{"formula": "Ca1 Mg2 Sb2", "sg": "#164", "xc": "WC", "theoretical band gap [eV]": 0.72}
{"formula": "GaYBN3", "sg": "P3m1", "xc": "r²SCAN", "mass per unit volume [g/cc]": 5.041, "nearest-neighbor distance averaged over all atoms [angstrom]": 1.814, "a-axis lattice constant [angstrom]": 3.173, "lattice parameter c [angstrom]": 7.991, "average distance from the Y site to its 4 nearest neighbors [angstrom]": 2.158}